Calculated properties

orthorhombic CoMnSi in Pnma, orthorhombic | GGA-PBEsol | near-Fermi-level density of states (DOS, window half-width ≈ 0.4 eV) 0.735 states/eV per atom | near-EF spin polarization -17.19 % | largest on-site spin moment 2.715 μB; vs experimental value: ordered moment 3 μB (TiNiSi type, for Mn, approximate)